Q: What does transition-state theory on r2SCAN+rVV10 give for the reaction Hf(NMe2)4 → Hf(NMe2)3* + NMe2* (Hf(NMe2)4 = tetrakis(dimethylamido)hafnium) at a full inhibitor layer of methanethiol (bound by MeSH → CH3S* + ½ H2; 8.1 per nm²), less one molecule per cell, on bare W(110) (1.48 nm² cell, gas at 10 Pa) (remark: not checked against measurements; a higher saddle may lie on the way; an unconfirmed saddle; the inhibitors move aside, over an unknown barrier; the reference layer relaxed to a lower form; with estimated vibrations)?
A: The log10 of the first-order pre-exponential factor for reaction of the adsorbed species in s⁻¹ at 250 °C is 8.2 and the decadic logarithm of the rate coefficient in s⁻¹ for reaction out of the adsorbed state at 250 °C is -24.0.

Task: estimate the transition-state theory on r2SCAN+rVV10 result for the reaction Hf(OtBu)4 → C16H35HfO4* + H* (by C-H scission; Hf(OtBu)4 = tetrakis(tert-butoxo)hafnium) at a full inhibitor layer of aniline (bound by aniline → C6H6N* + ½ H2; 1.9 per nm²) on clean (0001) surface of ruthenium (supercell area 1.57 nm², p_gas = 10 Pa) (remark: not checked against measurements; with estimated vibrations).
Answer: log10 of the first-order pre-exponential factor for reaction of the adsorbed species in s⁻¹ at 250 °C 12.7 and decadic logarithm of the rate coefficient in s⁻¹ for reaction out of the adsorbed state at 250 °C 3.3

Q: What does transition-state theory on r2SCAN+rVV10 give for the reaction MoOF4 → MoOF3* + F* at a full inhibitor layer of bis(dimethylamino)dimethylsilane (bound by SiMe2(NMe2)2 + H* → SiC4H12N* + C2H7N; 2.1 per nm²) on amorphous SiO2 surface bearing 4.1 OH groups per nm² (supercell area 1.45 nm², p_gas = 10 Pa) (remark: not checked against measurements; from a constrained structure, not a true saddle; one patch of a glass that a learned potential made; the slab has a lower form; with estimated vibrations)?
A: The log10 of the first-order pre-exponential factor for reaction of the adsorbed species in s⁻¹ at 400 °C is 13.4 and the decadic logarithm of the rate coefficient in s⁻¹ for reaction out of the adsorbed state at 400 °C is 0.3.

Task: estimate the transition-state theory on r2SCAN+rVV10 result for the reaction Hf(OiPr)4 → Hf(OiPr)3* + OiPr* (Hf(OiPr)4 = tetraisopropoxohafnium) at a full inhibitor layer of butanethiol (bound by BuSH → C4H9S* + ½ H2; 6.1 per nm²) on bare Cu(111) (1.48 nm² cell, gas at 10 Pa) (remark: not checked against measurements; a structure isn't fully relaxed; a surface atom is drawn up, over an unknown barrier; from a constrained structure, not a true saddle; its electronic state is in doubt; with estimated vibrations).
Answer: log10 of the first-order pre-exponential factor for reaction of the adsorbed species in s⁻¹ at 250 °C 11.9 and decadic logarithm of the rate coefficient in s⁻¹ for reaction out of the adsorbed state at 250 °C -31.8

Task: estimate the transition-state theory on r2SCAN+rVV10 result for the reaction [CH3O3S]* + MoCl5 → Cl* + [CH3O3S]MoCl4 at a full inhibitor layer of methanesulfonic acid (bound by MeSO3H + NH2* → CH3SO3* + NH3; 3.4 per nm²) on amorphous Si3N4, surface groups: 4.3 NH2/nm² + 4.3 NH/nm² (supercell area 1.16 nm², p_gas = 10 Pa) (remark: not checked against measurements; its edge-sharing tetrahedra may be unusually reactive; one patch of a glass that a learned potential made; the slab has a lower form; with estimated vibrations).
Answer: log10 of the first-order pre-exponential factor for reaction of the adsorbed species in s⁻¹ at 400 °C 13.2 and decadic logarithm of the rate coefficient in s⁻¹ for reaction out of the adsorbed state at 400 °C -4.1